Simulation summary

According to DFT (r2SCAN), Sn₄PdRhCa₂ [No. 38] has an electronic density of states near the Fermi level (within about 0.4 eV) of 0.359 states/eV per atom.
At the hybrid DFT (HSE06) level, Tl substituting for Mg in Mg2Pt [I4/mcm] (1 in 16) shows an electronic density of states near the Fermi level (within about 0.4 eV) of 0.277 states/eV per atom.
At the DFT (PBEsol) level, Ni₇MnMg₄ [No. 20] (pair arrangement: intermediate) shows an electronic density of states near the Fermi level (within about 0.4 eV) of 0.841 states/eV per atom, a max. atomic spin moment m_s of 2.727 Bohr magnetons and a pair interaction energy (negative = attractive) of 0.052 eV.
According to hybrid DFT (HSE06), neutral antisite vanadium on the palladium sublattice in Pd₂Pt₄V [No. 12] (supercell of 28 atoms) has an electronic density of states near the Fermi level (within about 0.4 eV) of 0.699 states/eV per atom.
According to DFT (PBEsol), neutral Pdᵢ in Pd₂PtHfTe₈ [No. 156] (supercell of 36 atoms) has an electronic density of states near the Fermi level (within about 0.4 eV) of 0.446 states/eV per atom.
At the DFT-LDA level, Pd₅Ti₃ [No. 123] shows an electronic density of states near the Fermi level (within about 0.4 eV) of 0.752 states/eV per atom.
At the DFT (r2SCAN) level, N_{O} in BiLa₃O [No. 166] (1-in-9 replacement) shows an electronic density of states near the Fermi level (within about 0.4 eV) of 1.012 states/eV per atom.
At the DFT (r2SCAN) level, F_{N} in anti-NiAs-type niobium(III) nitride (25% F doping) shows an electronic density of states near the Fermi level (within about 0.4 eV) of 0.518 states/eV per atom.